At the r2SCAN+D3(BJ)-ATM level, beryllium at the aluminum position (Be_Al) in Al1 V3 in Pm3̄n (1 in every 8 substituted) shows an electronic density of states near the Fermi level (within about 0.4 eV) of 1.367 states/eV per atom.

At the hybrid DFT (HSE06) level, the (110) Hf5 Mn1 Rh4 surface in P4/mmm (6.8 Å thick film) (remark: doubtful) shows an E_vac − EF of 4.09 eV.

At the hybrid DFT (HSE06) level, the (101) surface of Cr8Rh in I4/mmm (5.4 Å film) shows an E_vac − EF of 4.01 eV.

At the rVV10 level, gold at the selenium position (Au_Se) (site 1 of 2) in ε-InSe (1 in every 16 substituted) (remark: doubtful: the moment doesn't fit the electron count, so bands are partly filled on this k-mesh) shows a total spin moment per cell of 0.778 μ_B and a largest on-site spin moment of 0.081 μ_B.

At the hybrid DFT (HSE06) level, the (10-10) surface of Pt2NiAl4 in R-3m (3.6 Å film) shows a computed band gap of 0.00 eV.

According to DFT (r2SCAN), lead at the tungsten position (Pb_W) (site 2 of 2) in N7 Nb2 Ti3 W2 in P3m1 (doped with 12.5% lead) has an electronic density of states near the Fermi level (within about 0.4 eV) of 0.381 states/eV per atom.

According to DFT (r2SCAN), nitrogen at the oxygen position (N_O) (next to 1 Mo) in Mo1 O3 in Pnna (1 in every 24 substituted) has a cell length a of 5.575 Å, a unit-cell parameter b of 7.212 Å, a unit-cell parameter c of 5.434 Å, an average distance from the dopant atom to the nearest neighboring atom of 1.801 Å and a per-atom volume change ΔV/V0 of -0.515 %.

According to hybrid DFT (HSE06), Ga4 In3 P7 in R3m has a computed maximum gap around the Fermi energy of 1.616 eV and a computed energy gap between occupied and unoccupied states of 1.616 eV.